LaCuSb (space group P-6m2) was studied in r²SCAN, where its Sb 5s electron count per atom (filled states) equals 1.5, its EF-referenced center of mass of the occupied Sb 5s partial DOS equals -10.03 eV, its Sb 5p electron count per atom (filled states) equals 3.8 and its EF-referenced center of mass of the occupied Sb 5p partial DOS equals -3.15 eV.